Calculated properties

PtS$_2$ (P$\bar{3}$m1) ([1$\bar{1}$00] axis strained by +3%, remaining dimensions unchanged) was studied in optB88-vdW, where its strain energy equals 10.41 meV/atom and its uniaxial tensile stress (negative in compression) equals 5.796 GPa.